Q: What does transition-state theory on rev-vdW-DF2//r2SCAN+rVV10 give for HfCl4 adsorbed on molybdenum (110) surface with an ordered (2×1) oxygen adlayer in three-fold hollows at half-monolayer coverage (1.12 nm² cell, gas at 10 Pa) (remark: not checked against measurements)?
A: The log10(equilibrium coverage) of the molecularly adsorbed species at 250 °C, as a fraction of sites and with reactions neglected is 0.0.